Computed values

[HSE06] SnPtO4, neutral O monovacancy (next to 1 Pt and 2 Sn) in a sheet, 36 atoms/cell (remark: doubtful): ionization energy = 7.83 eV
[HISS] (101)-oriented α-cristobalite germanium dioxide surface in P41212, 4.1 Å slab: ionization energy = 10.30 eV
[HLE17] (110)-oriented GaAl2As3 surface in Cmc21, 12.0 Å slab: ionization energy = 6.56 eV
[HISS] (010)-oriented CsRbTlBi surface in Imm2, 12.5 Å slab: ionization energy = 2.08 eV
[r²SCAN+D3(BJ)-ATM] FrLiMgTe2 in I-4m2, (100) surface, 11.5 Å film (remark: doubtful: the cells may differ in a second way, such as a distortion that only some of them made, so their differences needn't come from the stated change): ionization energy = 4.53 eV
[HSE06] (001)-oriented LaAuS2 surface in Pmma, 11.5 Å slab: ionization energy = 4.92 eV
[HISS] SrHN in Cmcm, (001) surface, 13.6 Å film: ionization energy = 3.55 eV
[rVV10] Hf2ZrSnS8 in C2/m, nanosheet, layer number N = 1: ionization energy = 6.68 eV
[SCAN+rVV10] (001)-oriented SrGeN2 surface in P21/c, 5.2 Å slab: ionization energy = 3.44 eV
[GGA-PBEsol] SrB2C2 in P4/mbm, (100) surface, 10.8 Å film: ionization energy = 4.24 eV
[HSE06] (010)-oriented KSr2RuO5 surface in Immm, 6.1 Å slab (remark: not the ground state): ionization energy = 5.22 eV
[HSE06] (11-20)-oriented MgHfAs2 surface in R-3m, 7.6 Å slab: ionization energy = 4.79 eV
[BEEF-vdW] (100)-oriented ordered Mg0.2Zn0.8S0.8Se0.2 surface in Imm2, 5.8 Å slab: ionization energy = 5.93 eV
[GGA-PBEsol] (110)-oriented K2NaCrF6 surface in Fm-3m, 5.8 Å slab: ionization energy = 4.23 eV
[HISS+SOC] SrRhO6I in P312, (11-20) surface, 5.2 Å film: ionization energy = 7.49 eV
[r²SCAN] (11-20)-oriented KGeVCl6 surface in P312, 9.8 Å slab: ionization energy = 6.06 eV